Al₄PAs₂Sb [I4̄2m, No. 121] | DFT (PBEsol) | calculated Eg^dir: 1.086 eV
Rb₄Li₂BiSb [Amm2, No. 38], +3% uniaxial deformation along [001] | TPSS | calculated Eg^dir: 0.810 eV
LaIBr₂ [Cmc2₁, No. 36], -1% uniaxial deformation along [100] | HISS | calculated Eg^dir: 4.045 eV
hexagonal diamond Si [P6₃/mmc, No. 194], under biaxial strain of -1.5% in the (0001) plane | hybrid DFT (HSE06) | calculated Eg^dir: 2.002 eV; vs measured: unstrained Si (Fd-3m): smallest direct gap 3.48 eV
OsRuFe₂P₈ [C2/m, No. 12], +1% uniaxial deformation along [001] | hybrid DFT (HSE06) | calculated Eg^dir: 1.528 eV | E_strain: 2.007 meV per atom | axial stress under uniaxial loading (tensile positive): 4.764 GPa
Tl₂HSeBr [P2₁/m, No. 11] | M05-2X | calculated Eg^dir: 4.553 eV
Mg₄ZnSe₅ [R3m, No. 160], -1.5% uniaxial deformation along [11̄00] | DFT (PBEsol) | calculated Eg^dir: 1.837 eV
YScAl₂N₄ [R3m, No. 160], (101̄0) biaxial strain, ε∥ = -2.4%, ε⊥ = 0 | hybrid DFT (HSE06) | calculated Eg^dir: 2.164 eV
Hf₂ZrSSe₅ [Cm, No. 8] | DD-r2SCANH | calculated Eg^dir: 2.129 eV
3R-MoS₂, +1% uniaxial deformation along [11̄00] | PBE0 | calculated Eg^dir: 2.964 eV
LaH₂Br [R3̄m, No. 166] | HSE06+D3 | calculated Eg^dir: 3.580 eV
Si2ZrTiO8 [Imm2] | hybrid DFT (HSE06) | calculated Eg^dir: 3.710 eV
TaFe2In [Fm-3m] | HSE12s | calculated Eg^dir: 2.443 eV
SiGeCl₄ [Pmn2₁, No. 31], (100) biaxial strain, ε∥ = +3%, ε⊥ = 0 | HISS | calculated Eg^dir: 3.289 eV
In₂Ga₂AlP₅ [I4̄m2, No. 119] | hybrid DFT (HSE06) | calculated Eg^dir: 2.231 eV
ZnAlSbTe [R3m, No. 160] | hybrid DFT (HSE06) | calculated Eg^dir: 2.026 eV